First-principles data

CuZnHgBSe4 (space group #5) was studied in hybrid DFT (HSE06), where its calculated band-gap energy equals 1.3 eV.
the (100) SrScPt2Zn surface (space group #119) (8.3 Å slab) was studied in DFT (PBEsol), where its density of states N(E) averaged over approximately EF ± 0.2 eV equals 0.448 states/eV per atom.
Within DFT (r2SCAN), Mn2Fe4Co (space group #160) is found to have a density of states N(E) averaged over approximately EF ± 0.2 eV of 0.681 states/eV per atom, a DOS spin polarization near EF of -56.25 % and a maximum local spin moment of 3.564 μB.
Within hybrid DFT (HSE06), S substituting for N in Na5MoNO4 (space group Cmcm) (1 in 4) is found to have an energy of substitution of -0.5 eV.
the (010) MgVO3 surface (space group #63) (20.3 Å slab) was studied in hybrid DFT (HSE06), where its surface formation energy equals 0.8 J/m2.
Within r2SCAN+SOC, Ti8ZnSb2 (space group #2) is found to have a density of states N(E) averaged over approximately EF ± 0.4 eV of 1.037 states/eV per atom.
Within MS0, the neutral point defect Sn_Te (7-fold site) in PdSnTe4 (space group #10) (24-atom cell, μi = μi(pure element)) (remark: doubtful: it includes the strain energy of another functional's geometry) is found to have an E_form of -0.1 eV.
The point defect Se_S (site 1 of 2) in arsenic monosulfide (space group #19) (substitution level 1/16) was studied in HISS, where its calculated largest gap near EF equals 2.677 eV and its calculated energy gap between occupied and unoccupied states equals 2.677 eV. In the lab, undoped AsS (realgar, P21/c) shows a band gap of 2.5 eV.
the (11-20) MnPtGe surface (space group #187) (4.2 Å slab) was studied in MS-B86bl, where its density of states N(E) averaged over approximately EF ± 0.2 eV equals 0.540 states/eV per atom, its DOS spin polarization near EF equals -26.76 % and its maximum local spin moment equals 3.994 μB.
Within SOGGA, the (11-20) surface of V3WAl2C2 (space group P3m1) (5.8 Å film) is found to have a WF of 4.0 eV.
Within PBEsol+DMFT, the point defect Al_Zn (site 1 of 2) in CrZn6 (space group #139) (substitution level 1/24) is found to have a largest lasting magnetic moment of any d shell in the paramagnetic regime of 0.888 μB and a maximum instantaneous local moment of a d shell of 2.190 μB.
Within DFT (PBEsol), the point defect Ga_In in Hf6RuIn2 (space group #189) (substitution level 1/6) is found to have an energy of substitution of -0.6 eV.
The point defect P_Te in a sheet of InGeTe3 (4.17% P-doped) was studied in DFT (PBEsol), where its WF equals 5.2 eV.
Within DFT (r2SCAN), Ti5Co3Al2 (space group #123) (remark: doubtful: it relaxed to a cell whose proportions differ from the given one's by over 8%) is found to have a density of states N(E) averaged over approximately EF ± 0.2 eV of 0.681 states/eV per atom, a DOS spin polarization near EF of 38.91 % and a maximum local spin moment of 1.468 μB.
the (001) K2Na2ThO4 surface (space group #12) (7.1 Å slab) was studied in rMS-RPBEl, where its valence band maximum below the vacuum level equals 2.4 eV.
The neutral point defect Mn_In in MnCu4In (space group #186) (36-atom cell, μi = μi(pure element)) was studied in SOGGA (remark: doubtful: it includes the strain energy of another functional's geometry), where its E_form equals 1.5 eV.
The (110) surface of V5Al4 (space group I4/mmm) (6.1 Å film) was studied in DFT (PBEsol), where its surface formation energy equals 1.8 J/m2.
The neutral point defect V_Al (site 5 of 6) in Al6BP7 (space group #160) (calculated in a cell of 56 atoms) was studied in hybrid DFT (HSE06) (remark: doubtful: the moment doesn't fit the electron count, so bands are partly filled on this k-mesh), where its calculated largest gap near EF equals 0.696 eV, its calculated energy gap between occupied and unoccupied states equals 0.000 eV, its net μ_spin per cell equals 1.5 μB and its maximum local spin moment equals 0.409 μB.
the (001) Hf2Nb2C3 surface (space group #12) (16.0 Å slab) was studied in DFT (PBEsol), where its WF equals 3.6 eV.
Within HSE03, the (100) MnZn2N3 surface (space group #36) (9.4 Å slab) (remark: not the ground state; doubtful: this k-mesh is coarse for a metal) is found to have an electron affinity (EA) of 4.3 eV.
Within r2SCAN+D4, the point defect Se_S (next to 1 Sb) in a sheet of SbS2 (substitution level 1/20) is found to have an energy of substitution of 0.2 eV.
The neutral point defect Na_i in KNaAu2Se2 (space group #38) (24-atom cell, μi = μi(pure element)) was studied in DFT (r2SCAN), where its E_form equals 0.7 eV.
Within r2SCAN-L, the point defect Zr_Ta (site 2 of 3) in TiTa5Al2C4 (space group #164) (substitution level 1/20) (remark: doubtful: it includes the strain energy of another functional's geometry) is found to have an energy of substitution of -0.3 eV.
Within PET-OMat-S (machine-learned potential), Ag7InSn2 (space group #12) is found to have an enthalpy of formation of 0.0 eV atom⁻¹.